Q: What does EV93 give for tetragonal Cd₂OTe in I4̄2d (under biaxial strain of +0.75% in the (100) plane)?
A: The calculated band gap is 0.2 eV.

Q: What does DD-r²SCANH give for tetragonal RaLi₂GeSe₄ in I4̄2m (uniaxial ε_[100] = -2.4%, ε⊥ = 0)?
A: The calculated band gap is 2.9 eV.

Q: What does HSE06+D3 give for tetragonal CFN in I4mm (under 2 GPa pressure)?
A: The calculated band gap is 7.6 eV.

Q: What does HSE give for tetragonal MoWO₆ in P4/nmm?
A: The calculated band gap is 0.8 eV.

Q: What does N12-SX give for orthorhombic Pb₄SSeTe₂ in Imma (ordered, space group Imma, 62% unlike pairs)?
A: The calculated band gap is 0.6 eV.

Q: What does GW (G0W0 from r²SCAN) give for triclinic TiMnF₆ in P1̄ (under biaxial strain of -2% in the (010) plane) (remark: doubtful: the step to a band edge, which was taken from another method's bands, may not hold here)?
A: The calculated band gap is 4.4 eV.

Task: estimate the r²SCAN result for trigonal Cd₆S₂SeTe₃ in P3m1 (under biaxial strain of -2.4% in the (101̄0) plane).
Answer: calculated band gap 0.4 eV

Task: estimate the MS2 result for rhombohedral CrB₃ in R3̄m.
Answer: calculated band gap 0.0 eV

Task: estimate the r²SCAN result for tetragonal Sr₄Sb₂S in I4/mmm.
Answer: calculated band gap 1.2 eV

Q: What does HSE give for trigonal TaHfSe₄ in P3̄m1?
A: The calculated band gap is 0.0 eV.

Q: What does HLE17 give for tetragonal RuCa₂O₄ in I4/mmm?
A: The calculated band gap is 0.0 eV.

Task: estimate the HSE result for cubic CoCa₈ in Fm3̄m.
Answer: calculated band gap 0.0 eV